First-principles data

According to HSE, Ni on Se's site in free-standing monolayer 2H-WSe2 (remark: a hybrid suits the metal reservoir poorly; a lower bound, as the guest's own compounds aren't counted; not checked against measurements) has a formation energy when neutral (W-rich, with Ni from fcc Ni) of 2.24 eV and a formation energy when neutral (Se-rich, with Ni from fcc Ni) of 3.21 eV.